Calculated properties

[r²SCAN] nitrogen substituting for oxygen in amorphous gallium zinc oxide with Ga:Zn = 1:5, on a host O site, original nearest neighbours Ga (1.80 Å), Ga (1.82 Å) and Zn (1.96 Å) (remark: a learned potential made the glass; not checked against measurements, and a related check on crystals missed; one site in one model): reaction energy of filling the O vacancy (negative if favourable) (from ½N2, charge 0 when empty and -1 when filled, Fermi level at the conduction band minimum) = 0.46 eV, reaction energy of filling the O vacancy (negative if favourable) (from ½N2, charge +2 when empty and -1 when filled, Fermi level at the conduction band minimum) = -0.53 eV